* Bi₃Sb₃S₂Te₇ (space group No. 1), two-dimensional structure, 2 layers thick: rVV10 conduction-band effective mass 0.12 m₀
* H6SeSBr2 (space group R3m): DFT-LDA (remark: doubtful: it relaxed to a cell whose proportions differ from the given one's by over 8%) conduction-band effective mass 0.49 m₀
* BaCo₂F₆ (space group No. 162): HISS conduction-band effective mass 0.54 m₀
* AgCd₂AlS₄ (space group No. 121): HSE06 hybrid DFT conduction-band effective mass 0.21 m₀